Computed values

amorphous InGaZnO4, O atom (bonded to 2 In and 2 Zn at 1.95 to 2.28 Å), defect-free, quenched sample 2 / r²SCAN (remark: such values missed their lab check; a learned potential made the glass) / ¹⁷O quadrupolar coupling constant C_Q -2.77 MHz / ηQ 0.72